DFT results

| Formula | Symmetry | Case | Functional | Result |
|---|---|---|---|---|
| BiSO$_{3}$F | P2$_{1}$/m | - | TASK | calculated smallest direct gap 4.781 eV |
| thortveitite-type Cd$_{2}$V$_{2}$O$_{7}$ | - | - | r²SCAN | harmonic average of the effective mass of holes over crystal directions 2.072 m0; G$_{VRH}$ 30.04 GPa; E$_{VRH}$ 81.57 GPa; VRH Poisson's ratio 0.358; polycrystalline P-wave velocity 5.365 km/s; transverse wave speed c$_{T}$ in a polycrystalline solid 2.525 km/s |
| AgSbO2 | P21/m | - | r²SCAN | harmonic average of the effective mass of holes over crystal directions 0.873 m0; G$_{VRH}$ 19.43 GPa; E$_{VRH}$ 49.18 GPa; highest zone-center phonon frequency of the computed cell 694.9 cm-1; VRH Poisson's ratio 0.266; polycrystalline P-wave velocity 3.122 km/s |
| Ni$_{2}$Al$_{5}$ | C2/c | (001) surface plane, 6.6 Å film | GGA-PBEsol | surface energy 1.67 J m-2 |